First-principles data

Task: estimate the r2SCAN+rVV10 with HSE06 band edges result for Zn-site As in MgZnSe2 (P-4m2, No. 115) (ordered alloy, under the most favorable growth conditions for the defect, Δμ_As = 0 eV and Δμ_Zn = -1.43 eV relative to the elemental phases) (remark: not checked against measurements).
Answer: formation energy with Fermi level at valence band top (charge +2) -0.30 eV, formation energy with Fermi level at valence band top (charge +1) -0.09 eV, formation energy with Fermi level at valence band top (charge 0) 1.75 eV, formation energy with Fermi level at valence band top (charge -1) 4.13 eV, formation energy with Fermi level at valence band top (charge -2) 7.28 eV and formation energy with Fermi level in mid gap 1.39 eV

Q: What does r2SCAN with HSE06 band edges give for Ba on Y's site in YAl3N4 (Cm) (an ordered alloy, in the growth that favours it most, with chemical potentials relative to the elements of -0.48 eV for Ba and -2.89 eV for Y) (remark: the host itself is unstable; the chemical potentials are unsure; not checked against measurements)?
A: The formation energy with Fermi level at valence band top (charge +1) is 2.65 eV, the formation energy with Fermi level at valence band top (charge 0) is 3.56 eV, the formation energy with Fermi level at valence band top (charge -1) is 5.12 eV and the formation energy with Fermi level in mid gap is 3.26 eV.

Q: What does r2SCAN with HSE06 band edges + a hydrogenic model with r2SCAN's band mass give for As-site S in Ga7AlAs8 (F-43m, No. 216) (ordered alloy, 16e, first shell 1 Al and 3 Ga at 2.45 Å on average, optimal growth conditions for the defect, Δμ_S = -1.84 eV, Δμ_As = -0.9 eV (elemental reference)) (remark: not checked against measurements)?
A: The formation energy with Fermi level at valence band top (charge 0) is 1.44 eV.

Q: What does r2SCAN+rVV10 with HSE06 band edges give for As-site Se in Al2SbAs (P-4m2, No. 115) (ordered alloy, under the most favorable growth conditions for the defect, Δμ_Se = -1.65 eV and Δμ_As = -1.22 eV relative to the elemental phases) (remark: not checked against measurements)?
A: The formation energy with Fermi level at valence band top (charge +1) is -0.51 eV and the formation energy with Fermi level in mid gap is 0.15 eV.

Task: estimate the r2SCAN with HSE06 band edges result for Ga-site Cr in luzonite Ga3AlAs4 (P-43m, No. 215) (ordered alloy, under the most favorable growth conditions for the defect, Δμ_Cr = -0.75 eV and Δμ_Ga = -0.86 eV relative to the elemental phases) (remark: not checked against measurements).
Answer: formation energy with Fermi level at valence band top (charge +1) 1.06 eV, formation energy with Fermi level at valence band top (charge 0) 1.43 eV, formation energy with Fermi level at valence band top (charge -1) 2.33 eV, formation energy with Fermi level at valence band top (charge -2) 3.93 eV and formation energy with Fermi level in mid gap 1.43 eV

Task: estimate the r2SCAN with HSE06 band edges result for interstitial W in cubic Sc2O3 (Ia-3) (in the growth that favours it most, with chemical potentials relative to the elements of 0 eV for W) (remark: a lower state may be missing; not checked against measurements).
Answer: formation energy with Fermi level at valence band top (charge +2) -0.79 eV, formation energy with Fermi level at valence band top (charge +1) 2.24 eV, formation energy with Fermi level at valence band top (charge 0) 6.42 eV and formation energy with Fermi level in mid gap 4.90 eV

Q: What does r2SCAN with HSE06 band edges give for Ag on Al's site in YAG (Y3Al5O12) (Ia-3d) (on the 16a site with 6 O neighbours at a mean 1.92 Å, in the growth that favours it most, with chemical potentials relative to the elements of 0 eV for Ag and -6.85 eV for Al) (remark: not checked against measurements)?
A: The formation energy with Fermi level at valence band top (charge +2) is 0.01 eV, the formation energy with Fermi level at valence band top (charge +1) is 1.07 eV, the formation energy with Fermi level at valence band top (charge 0) is 2.71 eV, the formation energy with Fermi level at valence band top (charge -1) is 5.63 eV, the formation energy with Fermi level at valence band top (charge -2) is 9.42 eV and the formation energy with Fermi level in mid gap is 2.51 eV.

Q: What does r2SCAN+rVV10 with HSE06 band edges give for Gd on In's site in zinc-blende InSb (F-43m) (in the growth that favours it most, with chemical potentials relative to the elements of -2.42 eV for Gd and 0 eV for In) (remark: an unsure finite-size correction; the guest's 4f shell is frozen; not checked against measurements)?
A: The formation energy with Fermi level at valence band top (charge 0) is 1.83 eV and the formation energy with Fermi level in mid gap is 1.83 eV.

Q: What does HSE06 hybrid DFT give for O-site B in α-quartz GeO2 (Δμi = 0 for all elements, relative to the elemental phases) (remark: not checked against measurements)?
A: The formation energy with Fermi level at valence band top (charge +1) is 0.41 eV.

Q: What does r2SCAN with HSE06 band edges give for Y on Zn's site in Zn4SeS3 (P-43m) (an ordered alloy, in the growth that favours it most, with chemical potentials relative to the elements of -3.08 eV for Y and 0 eV for Zn) (remark: not checked against measurements)?
A: The formation energy with Fermi level at valence band top (charge +1) is -0.35 eV, the formation energy with Fermi level at valence band top (charge -1) is 5.57 eV, the formation energy with Fermi level at valence band top (charge -2) is 9.59 eV and the formation energy with Fermi level in mid gap is 1.17 eV.

Task: estimate the HSE06 hybrid DFT result for Fe on Ta's site in ferroelectric LiTaO3 (R3c) (with the pure elements as reservoirs) (remark: a hybrid suits this metal reservoir poorly; not checked against measurements).
Answer: formation energy with Fermi level at valence band top (charge -3) 15.99 eV

Task: estimate the HSE06 hybrid DFT result for Re on Mg's site in MgZnO2 (Pmc21) (an ordered alloy, with the pure elements as reservoirs) (remark: a hybrid suits this metal reservoir poorly; not checked against measurements).
Answer: formation energy with Fermi level at valence band top (charge 0) 7.66 eV

Q: What does r2SCAN with HSE06 band edges give for Cu-site Rh in cuprite (Cu2O) (dopant-favourable growth limit, (Δμ_Rh, Δμ_Cu) = (-0.08, 0) eV with respect to the elements) (remark: not checked against measurements)?
A: The formation energy with Fermi level at valence band top (charge +1) is 0.47 eV, the formation energy with Fermi level at valence band top (charge 0) is 1.29 eV, the formation energy with Fermi level at valence band top (charge -1) is 2.94 eV and the formation energy with Fermi level in mid gap is 1.29 eV.

Task: estimate the r2SCAN with HSE06 band edges result for O-site P in HfSiO4 (I4_1/amd, No. 141) (dopant-favourable growth limit, (Δμ_P, Δμ_O) = (0, -4.3) eV with respect to the elements) (remark: an unsure finite-size correction; not checked against measurements).
Answer: formation energy with Fermi level at valence band top (charge +7) -12.10 eV

Task: estimate the HSE06 hybrid DFT result for Rh on Hf's site in HfO2 (P42/nmc) (with the pure elements as reservoirs) (remark: a hybrid suits this metal reservoir poorly; not checked against measurements).
Answer: formation energy with Fermi level at valence band top (charge -3) 19.55 eV

Q: What does r2SCAN with HSE06 band edges + a hydrogenic model with r2SCAN's band mass give for Zn-site Er in MgZn7Se8 (F-43m, No. 216) (ordered alloy, Wyckoff position 4b coordinated by 4 Se atoms at 2.47 Å on average, in the growth limit that minimizes the defect formation energy, with Er and Zn chemical potentials of -2.82 and 0 eV referenced to the pure elements) (remark: the guest's 4f shell is frozen; not checked against measurements)?
A: The formation energy with Fermi level at valence band top (charge 0) is 2.06 eV.